- free-standing (011) slab of polar orthorhombic (Pca21) Hf₀.₅Zr₀.₅O₂ with 8 cation layers, polar axis c, Hf and Zr in alternate planes, with 1 × (O added as a peroxide) on each face per 37 Å² cell, faces named by its polarization as cut: r2SCAN+rVV10 (remark: not checked against measurements; the film left that phase as it relaxed, and what it became depends on the search) surface excess energy per unit area relative to the parent crystal and gaseous O₂ at 0 K, averaged over both sides 1.688 J m-2, energy with respect to the bulk monoclinic (P21/c) phase and isolated O₂ at 0 K 532.3 meV per cation, vacuum level on the side the polarization points toward minus that on the opposite side 0.01 eV
- Ta_i in amorphous Pd₈₀Si₂₀, seeded in the largest open-volume sites and relaxed, site-averaged: r2SCAN (remark: a learned potential made the glass) QB(Ta) at the TS of the lowest-Ea hop 1.67 e, atoms-in-molecules (AIM) volume of Ta at the saddle of the easiest diffusion jump 12.9 Å3, Ta magnetic moment at the saddle point of the easiest hop 0 μ_B, nearest-neighbour distance of Ta at the saddle point of the lowest-barrier hop 2.48 Å
- breaking of the Si-N bond in a cluster model of SiCN, SiF₃-NHSi(CH₃)₃, on reaction with HF in the aqueous phase, 3 additional explicit H₂O, etchant at 1 mol L⁻¹, associative reaction path: PBE0-D3(BJ)/SMD//B3LYP-D4 (remark: this method missed its lab check; in ωB97M-V/SMD it lies below a neighboring minimum, so is no barrier from that side) ΔG‡(TS2, H transfer) measured from the separated reactants at 25 °C 0.8 kJ mol⁻¹
- dried amorphous SiO2, with strained, exposed Si and 1.4 free OH per nm², C atom (bonded to 3 H and C; one of 3 alike) of intact adsorbed (2,4-dimethylpentadienyl)(ethylcyclopentadienyl)ruthenium, coverage 0.69 per nm²: HSE06 ΔSCF on r2SCAN+rVV10 geometries (remark: not checked against measurements; one small patch, and a learned potential made the glass; the surface is metastable, as it has a lower form) core-level C 1s binding-energy shift (relative to C bonded to 3 H and C in gaseous Ru(EtCp)(dmpd), C-C 1.50 Å) 1.10 eV
- amorphous 1:2:1 indium-gallium-zinc oxide, Zn atom (bonded to 4 O at 1.87 to 2.02 Å), non-defective cell, melt-quench realization 8: r2SCAN (remark: such values missed their lab check; a learned potential made the glass) electric quadrupole interaction constant C_Q(⁶⁷Zn) -22.4 MHz, quadrupole asymmetry parameter η 0.77
- HfO2 (Pca21), S on O's site, on the 4a site with 3 Hf + 1 O neighbours at a mean 2.21 Å: HSE06 (remark: an unsure finite-size correction; the host's gap may be too narrow) trap level Et − Ev (6+/2+) 1.44 eV, trap depth Ec − Et (6+/2+) 4.66 eV
- Si, (Te_Si + Fᵢ) complex, charge 0, spin 1/2, about C3v symmetry, nucleus: Si with 4 Si at 2.35 to 2.36 Å, 3.68 Å from the atom with the most spin, mean of 6 alike: r2SCAN on HSE06 geometries (remark: the cell is far too small for this state; sensitive to the k-mesh; the isotropic part lacks core polarization) isotropic ²⁹Si hyperfine parameter A_iso -12.8 MHz, axial component b of the ²⁹Si hyperfine tensor (A∥ = a + 2b) -0.68 MHz
- diamond (C), (Mg_C + Hᵢ) complex, charge 0, spin 1/2, about Cs symmetry, nucleus: C with 4 C at 1.52 to 1.55 Å, 2.27 Å from the atom with the most spin, mean of 4 alike: r2SCAN on HSE06 geometries (remark: in a test radical the isotropic part was over 25% off the all-electron value) A_iso(¹³C) 23.2 MHz, ¹³C anisotropic hyperfine parameter b (A∥ = a + 2b) 4.14 MHz
- Sc substituting for S in free-standing monolayer 2H-MoS₂: rev-vdW-DF2 equilibrium charge state at midgap 0.00 e
- β-Si₃N₄(0001) with 6.0 NH₂ and 6.0 NH per nm² after 6.0 NH₂ per nm² were exchanged for Cl, one impact of a neutral 50 eV Ar atom, projectile launched perpendicular to the surface, aimed to miss hydrogen at height 0.7 Å by 0.08 Å and nitrogen at depth 0.1 Å by 0.49 Å, 0 K substrate, negative depths lie above the highest host atom: r2SCAN molecular dynamics (remark: one trajectory, not a mean) ΔE_pot(t = 27.2 fs) 18.33 eV, ΔE_pot(t = 27.7 fs) 18.76 eV, ΔE_pot(t = 59.5 fs) 31.50 eV, ΔE_pot(t = 132.9 fs) 23.33 eV, ΔE_pot(t = 194.6 fs) 21.31 eV, ΔE_pot(t = 236 fs) 18.15 eV
- GaSb (F-43m), under (001)[100] shear, all other stress components relaxed: HSE06 on r2SCAN geometries (remark: the same calculation in r2SCAN missed its lab check; a rough estimate, from a coarse k-mesh) theoretical shear strength estimated at the r2SCAN peak-stress strain 8.21 GPa
- gas-phase protolysis Mo(CH2CHCH2)Cp(CO)2 + H2O2 → Mo(OOH)Cp(CO)2 + CH3CHCH2: ωB97M-V//ωB97X-D3(BJ) ratio of the Eckart tunneling-corrected to the uncorrected rate constant for the highest TS at 100 °C 2.8, ratio of the Eckart tunneling-corrected to the uncorrected rate constant for the highest TS at 200 °C 1.8, ratio of the Eckart tunneling-corrected to the uncorrected rate constant for the highest TS at 300 °C 1.5, ratio of the Eckart tunneling-corrected to the uncorrected rate constant for the highest TS at 400 °C 1.3
- amorphous ternary oxide containing indium and zinc in a mole ratio of 2 to 1, O atom (bonded to 2 In and 2 Zn; 2.83 Å from the defect) at an O vacancy with one H 3.8 Å away (charge -1; as H on metal; the missing O was bonded to 3 In and 1 Zn; the metals nearest to the vacant site are Zn at 1.8 Å, In at 1.8 Å, In at 2.2 Å, Zn at 2.9 Å and In at 3.2 Å): LAK on r2SCAN geometries (remark: such values missed their lab check; a learned potential made the glass; it may ionize in a larger cell; metals trap two of the electrons, and in HSE06 such forms are almost never as stable as charge +1) nuclear quadrupole coupling constant C_Q of ¹⁷O -3.08 MHz
- amorphous Y₂O₃ network, reaction Y-O + NH3 → Y-NH2 + H-O of one molecule with one Y-O bond, one representative bond of length 2.44 Å between the attacked Y (bound to 6 O) and the departing O (bound to 4 Y, at 100°, 106° and 142° to the bond): PBE0-D3(BJ) on r2SCAN+rVV10 geometries (remark: barely checked against measurements; a learned potential made the glass; other bonds change too; probably about 0.2 eV too low, to judge by coupled cluster on molecules; the search is unsure in glasses with a metal; includes the molecule's move from another atom, where it may react more easily; the attacked bond doesn't fully break) barrier to reaction from the molecule's energetically most favourable state beside the bond 1.24 eV
- one Sr atom on free-standing monolayer 1H-MoSe2 with two Se vacancies, one in each face and as close as they can be, where it lands: r2SCAN+rVV10 (remark: this method missed its lab check) perpendicular distance from the mid-plane of the sheet 2.83 Å
- bixbyite In₂O₃ (Ia-3), Re_In center, In site type: 6 × O at mean 2.19 Å, spin polarization 1 μB at q = +3 and 2 μB at q = +2: DD-r2SCAN (remark: the host also self-traps holes; such values missed their lab check) vertical photoluminescence energy for hole capture at charge +2 0.83 eV, vertical valence-band-to-defect transition energy, initial charge +3 2.96 eV
- amorphous ternary oxide containing indium and zinc in a mole ratio of 1 to 5, O atom (neighbours Zn at 1.92 Å (which has 4 O), Zn at 1.95 Å (3 O), Zn at 2.04 Å (4 O), Zn at 2.08 Å (4 O); 3.32 Å from the defect) at an O vacancy (charge 0; the missing O was bonded to 1 In and 3 Zn; nearest metals Zn at 1.7 Å, In at 1.8 Å, Zn at 2.1 Å, Zn at 2.2 Å and Zn at 3.2 Å), 1 eV broadening, energies calibrated against the measured ZnO peak: LAK with a full core hole on r2SCAN geometries (remark: not checked against measurements; a learned potential made the glass; includes a lasting rearrangement of the glass) cross section at the 1st of 3 maxima in the O K-edge NEXAFS spectrum 0.66 Mb, O K-edge absorption cross section at the 2nd of 3 peaks 0.98 Mb, σ_abs at the 3rd of 3 O K-edge peaks 0.49 Mb
- a-HfO₂-coated a-Al₂O₃, Al atom (bonded to 4 O at 1.72 to 1.93 Å; 2.7 Å from the defect's centre; 5.1 Å into the amorphous Al2O3 from the other interface) at an O vacancy (charge +2; 4.2 Å into the amorphous Al2O3 from the interface) in a stack: HSE06 ΔSCF (remark: atoms' shifts narrowly missed their lab check; one small model of the interface; includes a wider rearrangement of the stack; the frozen core made Al's shifts 12% off in test molecules) Al 2p XPS peak shift toward higher binding energy from the average position inside the amorphous Al₂O₃ before the defect is introduced 0.76 eV
- bare (110)-oriented tungsten surface, surface W atom (bonded to 10 W, and to I of the adsorbate; level with the adsorbate-free surface's top heavy atom; one of 2 alike) beside reacted HI (split into I (on W) and H (on W)), surface coverage 0.88 nm⁻²: r2SCAN on r2SCAN+rVV10 geometries (remark: other products may be lower) W Bader charge (ground state) 0.04 e, final-state Bader charge of W, including the core-hole charge -0.54 e
- Ge, (S_Ge + Si_Ge) complex, at the measured lattice, charge +1, spin 1/2, about Cs symmetry, nucleus: Ge with 4 Ge at 2.44 to 2.45 Å, 6.09 Å from the atom with the most spin: r2SCAN on HSE06 geometries Voronoi atomic spin population ρ 0.025 electrons
- amorphous Ta₂O₅ slab terminated with OH at an areal density of 4.7 nm⁻², etch step *Ta + *OH + HF(g) + HF(g) → *Ta-F + HF(g) + H2O(g) (HF turning OH into H2O, with a second HF as the proton's relay), at a site with one Ta that starts bonded to O at 1.88, O at 1.89, O at 1.90, O at 1.91 and O at 2.05 Å, 1.27 nm² cell: transition-state theory on HSE06-D3(BJ)//r2SCAN+rVV10 (remark: not checked against measurements; a barrierless path may exist; a higher saddle may lie on the way; a lower path may exist; one patch of a glass that a learned potential made; the products lie above the transition state; the surface is metastable, as it has a lower form) log₁₀[k(25 °C)/s⁻¹] for reaction from the adsorbed complex 2.8, log₁₀[k(250 °C)/s⁻¹] for reaction from the adsorbed complex 7.2, log₁₀[k(600 °C)/s⁻¹] for reaction from the adsorbed complex 9.6
- tetragonal rutile SnO₂, Ca_Sn center, charge 0, spin 1, about C2v symmetry, nucleus: Sn with 6 O at 2.04 to 2.07 Å, 4.73 Å from the atom with the most spin, mean of 4 alike: PBEsol on HSE06 geometries Voronoi atomic spin population ρ -0.001 electrons
- polar orthorhombic HfO₂ (space group 29) with cation-site Sc at 6.25% and compensating O vacancies on 1.56% of the O sublattice, in-plane lattice fixed to the polar phase's (111) plane at -3% biaxial strain, most stable orientation of this phase, one Hf₃₀Sc₂O₆₃ special quasirandom structure: HSE06 on r2SCAN+rVV10 geometries (remark: not checked against measurements) top of the occupied states relative to that of the polar orthorhombic Pca2_1 film, anion-aligned -0.01 eV, conduction band edge relative to that of the polar Pca21 film, with levels aligned at the anions 0.00 eV
- a Si dangling bond (backed by three Si) near the interface of HfO2 on Si(001), 0.7 Å into the Si from interface 2, the lower (001) face of Si against HfO2, total charge 0, reaction: Si-H → bare Si + H on a nearby anion: RPBE + transition-state theory with a kT/h prefactor (remark: one path at one site in one model; the same calculation in HSE06 missed its lab check) common logarithm of the forward rate coefficient in s⁻¹, with zero-point correction, at 125 °C 0.0, common logarithm of the forward rate coefficient in s⁻¹, with zero-point correction, at 400 °C 5.5, log10 of the reverse-reaction rate per second with zero-point vibrational energy correction, 125 °C 5.3, log10 of the reverse-reaction rate per second with zero-point vibrational energy correction, 400 °C 8.7